DFT results

HfO₂ (amorphous, 6.7 surface F per nm²), reaction MoO2Cl2 → MoO2Cl* + Cl* (with one of the surface's O pulled off it and onto the Mo in the product's settled form), cell footprint 1.19 nm², gas pressure set to 10 Pa
functional: transition-state theory on optB88-vdW//r2SCAN+rVV10
remark: r2SCAN+rVV10 missed its lab check on sticking probabilities; includes a rearrangement of the surface; one patch of a glass that a learned potential made; the product can fall back, so it assumes a further step that takes 1 s; the slab has a lower form
log10 of the net turnover frequency in s⁻¹ at 150 °C, neglecting competing reactions: 4.3
log10 of the net turnover frequency in s⁻¹ at 250 °C, neglecting competing reactions: 3.1
log10 of the net turnover frequency in s⁻¹ at 350 °C, neglecting competing reactions: 0.5
log10 of the net turnover frequency in s⁻¹ at 450 °C, neglecting competing reactions: -1.3

Cu(111) (clean surface), reaction [C4H9S]* + TiBr4 → Br* + [C4H9S]TiBr3 at a full inhibitor layer of butanethiol (bound by BuSH → C4H9S* + ½ H2; 6.1 per nm²), less one molecule per cell,, cell footprint 1.48 nm², gas pressure set to 10 Pa
functional: transition-state theory on r2SCAN+rVV10
remark: not checked against measurements; from a constrained structure, not a true saddle; the top may be a constrained point on the way into the layer; with estimated vibrations
log10 of the net turnover frequency in s⁻¹ at 250 °C, neglecting competing reactions: -3.6
log10 of the net turnover frequency in s⁻¹ at 400 °C, neglecting competing reactions: -2.3
log10 of the net turnover frequency in s⁻¹ at 550 °C, neglecting competing reactions: -1.7

amorphous Al2O3 with 7.2 OH per nm², reaction O-H* + GaCl3 → O-GaCl2* + HCl at a full inhibitor layer of aniline (bound by aniline + OH* → C6H6N* + H2O; 4.5 per nm²), 1.11 nm² cell, gas at 10 Pa
functional: transition-state theory on HSE06-D3(BJ)//r2SCAN+rVV10
remark: not checked against measurements; from a constrained structure, not a true saddle; one patch of a glass that a learned potential made; the slab has a lower form; the top may be a constrained point on the way into the layer; with estimated vibrations
log10 of the net turnover frequency in s⁻¹ at 150 °C, neglecting competing reactions: -13.5
log10 of the net turnover frequency in s⁻¹ at 250 °C, neglecting competing reactions: -11.4
log10 of the net turnover frequency in s⁻¹ at 350 °C, neglecting competing reactions: -9.9

Ru(0001) (clean surface), reaction AlH3(NMe3) → AlH2(NMe3)* + H* (AlH3(NMe3) = trihydrido(trimethylamine)aluminium) at a full inhibitor layer of butanethiol (bound by BuSH → C4H9S* + ½ H2; 5.7 per nm²), less one molecule per cell,, cell footprint 1.57 nm², gas pressure set to 10 Pa
functional: transition-state theory on optB88-vdW//r2SCAN+rVV10
remark: not checked against measurements; from a constrained structure, not a true saddle; other bonds change too; the top may be a constrained point on the way into the layer; with estimated vibrations
log10 of the net turnover frequency in s⁻¹ at 150 °C, neglecting competing reactions: 2.0
log10 of the net turnover frequency in s⁻¹ at 250 °C, neglecting competing reactions: 1.5
log10 of the net turnover frequency in s⁻¹ at 350 °C, neglecting competing reactions: 1.3

Si(100)-(2×1) surface with one NH₂ and one H per dimer and all NH₂ groups aligned on one side of the row, reaction Si-H* + HfCl4 → Si-HfCl3* + HCl, cell footprint 1.18 nm², gas pressure set to 10 Pa
functional: transition-state theory on HSE06-D3(BJ)//r2SCAN+rVV10
remark: r2SCAN+rVV10 missed its lab check on sticking probabilities; with estimated vibrations
log10 of the net turnover frequency in s⁻¹ at 150 °C, neglecting competing reactions: -12.2
log10 of the net turnover frequency in s⁻¹ at 250 °C, neglecting competing reactions: -7.1
log10 of the net turnover frequency in s⁻¹ at 350 °C, neglecting competing reactions: -3.7
log10 of the net turnover frequency in s⁻¹ at 450 °C, neglecting competing reactions: -2.4

W(110) (clean surface), reaction Hf(NMe2)4 → Hf(NMe2)3* + NMe2* (Hf(NMe2)4 = tetrakis(dimethylamido)hafnium) at a full inhibitor layer of imidazole (bound by imidazole → C3H3N2* + ½ H2; 6.1 per nm²), cell footprint 1.48 nm², gas pressure set to 10 Pa
functional: transition-state theory on r2SCAN+rVV10
remark: not checked against measurements; from a constrained structure, not a true saddle; the final products' energy is unknown; with estimated vibrations
log10 of the net turnover frequency in s⁻¹ at 150 °C, neglecting competing reactions: -63.5
log10 of the net turnover frequency in s⁻¹ at 250 °C, neglecting competing reactions: -52.7
log10 of the net turnover frequency in s⁻¹ at 350 °C, neglecting competing reactions: -45.4

amorphous WO3 with 4.1 OH per nm² (a model of tungsten's native oxide), reaction C4H10O3P* + H2O → BuPO3H2 + OH* at a full inhibitor layer of butylphosphonic acid (bound by BuPO3H2 + OH* → PC4H10O3* + H2O; 1.4 per nm²), 1.46 nm² cell, gas at 10 Pa
functional: transition-state theory on ωB97M-V//r2SCAN+rVV10
remark: r2SCAN+rVV10 missed its lab check on layers' densities and losses; an approximate top, which may be no true saddle; an unconfirmed saddle; one patch of a glass that a learned potential made; with estimated vibrations
log10 of the net turnover frequency in s⁻¹ at 150 °C, neglecting competing reactions: -15.7
log10 of the net turnover frequency in s⁻¹ at 250 °C, neglecting competing reactions: -12.1
log10 of the net turnover frequency in s⁻¹ at 350 °C, neglecting competing reactions: -9.6
log10 of the net turnover frequency in s⁻¹ at 450 °C, neglecting competing reactions: -7.8

amorphous Si₃N₄ film surface with NH₂ and NH site densities of 4.3 and 4.3 nm⁻², respectively, reaction [C6H5O]* + Ru(EtCp)2 → EtCp* + [C6H5O]Ru(EtCp) (Ru(EtCp)2 = bis(ethylcyclopentadienyl)ruthenium) at a full inhibitor layer of phenol (bound by phenol → C6H5O* + H*; 1.7 per nm²), less one molecule per cell,, cell footprint 1.16 nm², gas pressure set to 10 Pa
functional: transition-state theory on ωB97M-V//r2SCAN+rVV10
remark: not checked against measurements; from a constrained structure, not a true saddle; its edge-sharing tetrahedra may be unusually reactive; one patch of a glass that a learned potential made; the final products' energy is unknown; the slab has a lower form; with estimated vibrations
log10 of the net turnover frequency in s⁻¹ at 150 °C, neglecting competing reactions: -55.4
log10 of the net turnover frequency in s⁻¹ at 250 °C, neglecting competing reactions: -44.4
log10 of the net turnover frequency in s⁻¹ at 350 °C, neglecting competing reactions: -37.5

model native oxide of copper, Cu₂O(100) with 5.6 bridging OH per nm², holding the surface product of O-H* + MoF₆ → O-MoF₅* + HF, reaction MoF5* + H2 → MoHF4* + HF, cell footprint 1.43 nm², gas pressure set to 10 Pa
functional: transition-state theory on rev-vdW-DF2//r2SCAN+rVV10
remark: not checked against measurements; a lower path may exist; a spin crossing wasn't calculated; other bonds change too; the precursor's own reaction is doubtful; the saddle covers only part of the step
log10 of the net turnover frequency in s⁻¹ at 150 °C, neglecting competing reactions: -15.9
log10 of the net turnover frequency in s⁻¹ at 250 °C, neglecting competing reactions: -11.7
log10 of the net turnover frequency in s⁻¹ at 350 °C, neglecting competing reactions: -8.9
log10 of the net turnover frequency in s⁻¹ at 450 °C, neglecting competing reactions: -6.9

bare TiN(100), reaction [C6H13BO2]* + Ru(tmm)(CO)3 → [C6H13BO2]Ru(tmm)(CO)2* + CO (Ru(tmm)(CO)3 = tricarbonyl(trimethylenemethane)ruthenium) at a full inhibitor layer of pinacolborane (bound by HBpin → HBpin*; 2.2 per nm²), 1.78 nm² cell, gas at 10 Pa
functional: transition-state theory on optB88-vdW//r2SCAN+rVV10
remark: not checked against measurements; a structure isn't fully relaxed; from a constrained structure, not a true saddle; other bonds change too; the final products' energy is unknown; with estimated vibrations
log10 of the net turnover frequency in s⁻¹ at 150 °C, neglecting competing reactions: -41.9
log10 of the net turnover frequency in s⁻¹ at 250 °C, neglecting competing reactions: -34.3
log10 of the net turnover frequency in s⁻¹ at 350 °C, neglecting competing reactions: -29.2

SiO₂ (amorphous, 4.1 surface F per nm²), reaction F* + Hf(MeCp)2Me(OMe) → Me* + Hf(MeCp)2F(OMe) (Hf(MeCp)2Me(OMe) = methoxo(methyl)bis(methylcyclopentadienyl)hafnium), cell footprint 1.45 nm², gas pressure set to 10 Pa
functional: transition-state theory on ωB97M-V//r2SCAN+rVV10
remark: r2SCAN+rVV10 missed its lab check on sticking probabilities; a lower path may exist; one patch of a glass that a learned potential made; the adsorbed molecule has a nearly broken bond; the slab has a lower form; with estimated vibrations
log10 of the net turnover frequency in s⁻¹ at 150 °C, neglecting competing reactions: -9.4
log10 of the net turnover frequency in s⁻¹ at 250 °C, neglecting competing reactions: -8.5
log10 of the net turnover frequency in s⁻¹ at 350 °C, neglecting competing reactions: -7.8
log10 of the net turnover frequency in s⁻¹ at 450 °C, neglecting competing reactions: -7.3

bare Mo(110), reaction [C4H9S]* + Ta(NtBu)(NMe2)3 → NMe2* + [C4H9S]Ta(NtBu)(NMe2)2 (Ta(NtBu)(NMe2)3 = (tert-butylimido)tris(dimethylamido)tantalum) at a full inhibitor layer of butanethiol (bound by BuSH → C4H9S* + ½ H2; 5.9 per nm²), less one molecule per cell,, 1.54 nm² cell, gas at 10 Pa
functional: transition-state theory on r2SCAN+rVV10
remark: not checked against measurements; a structure isn't fully relaxed; a surface atom is drawn up, over an unknown barrier; from a constrained structure, not a true saddle; its electronic state is in doubt; the final products' energy is unknown; with estimated vibrations
log10 of the net turnover frequency in s⁻¹ at 150 °C, neglecting competing reactions: -76.5
log10 of the net turnover frequency in s⁻¹ at 250 °C, neglecting competing reactions: -63.0
log10 of the net turnover frequency in s⁻¹ at 350 °C, neglecting competing reactions: -53.9

disordered RuO2 layer on Ru(0001), with 3.8 OH per nm² (a model of ruthenium's native oxide), reaction MoCl5 → MoCl4* + Cl* at a full inhibitor layer of 3-hexyne (bound by hexyne → C6H10*; 0.6 per nm²), 1.57 nm² cell, gas at 10 Pa
functional: transition-state theory on rev-vdW-DF2//r2SCAN+rVV10
remark: not checked against measurements; from a constrained structure, not a true saddle; its electronic state is in doubt; one patch of a glass that a learned potential made; the product can fall back, so it assumes a further step that takes 1 s; with estimated vibrations
log10 of the net turnover frequency in s⁻¹ at 250 °C, neglecting competing reactions: 0.1
log10 of the net turnover frequency in s⁻¹ at 400 °C, neglecting competing reactions: -3.0
log10 of the net turnover frequency in s⁻¹ at 550 °C, neglecting competing reactions: -5.1

amorphous MoO3 with 4.1 OH per nm² (a model of molybdenum's native oxide), reaction O-H* + Ru(tmm)(CO)3 → O-Ru(CO)3(tmm·H)* (Ru(tmm)(CO)3 = tricarbonyl(trimethylenemethane)ruthenium) at a full inhibitor layer of ethanol (bound by EtOH + OH* → C2H5O* + H2O; 3.4 per nm²), less one molecule per cell,, 1.46 nm² cell, gas at 10 Pa
functional: transition-state theory on HSE06-D3(BJ)//r2SCAN+rVV10
remark: not checked against measurements; a higher saddle may lie on the way; a structure isn't fully relaxed; from a constrained structure, not a true saddle; one patch of a glass that a learned potential made; the product can fall back, so it assumes a further step that takes 1 s; with estimated vibrations
log10 of the net turnover frequency in s⁻¹ at 150 °C, neglecting competing reactions: -3.8
log10 of the net turnover frequency in s⁻¹ at 250 °C, neglecting competing reactions: -4.7
log10 of the net turnover frequency in s⁻¹ at 350 °C, neglecting competing reactions: -6.0

Pt(111) (clean surface), reaction C5H7O2* + H2 → Hacac + H* at a full inhibitor layer of acetylacetone (enol) (bound by Hacac → C5H7O2* + ½ H2; 2.4 per nm²), cell footprint 1.67 nm², gas pressure set to 10 Pa
functional: transition-state theory on optB88-vdW//r2SCAN+rVV10
remark: r2SCAN+rVV10 missed its lab check on layers' densities and losses; the loss may only thin the layer; the saddle may be that of another motion
log10 of the net turnover frequency in s⁻¹ at 150 °C, neglecting competing reactions: -2.5
log10 of the net turnover frequency in s⁻¹ at 250 °C, neglecting competing reactions: -1.4
log10 of the net turnover frequency in s⁻¹ at 350 °C, neglecting competing reactions: -0.6
log10 of the net turnover frequency in s⁻¹ at 450 °C, neglecting competing reactions: 0.0

wurtzite CoO(0001) with 5.7 bridging OH per nm² (a model of native cobalt oxide), reaction Ru(tmm)(CO)3 → Ru(tmm)(CO)2* + CO (Ru(tmm)(CO)3 = tricarbonyl(trimethylenemethane)ruthenium) at a full inhibitor layer of 3-hexyne (bound by hexyne + H* → C6H11*; 2.8 per nm²), less one molecule per cell,, cell footprint 1.40 nm², gas pressure set to 10 Pa
functional: transition-state theory on r2SCAN+rVV10
remark: not checked against measurements; an unconfirmed saddle; with estimated vibrations
log10 of the net turnover frequency in s⁻¹ at 150 °C, neglecting competing reactions: -13.4
log10 of the net turnover frequency in s⁻¹ at 250 °C, neglecting competing reactions: -11.0
log10 of the net turnover frequency in s⁻¹ at 350 °C, neglecting competing reactions: -9.3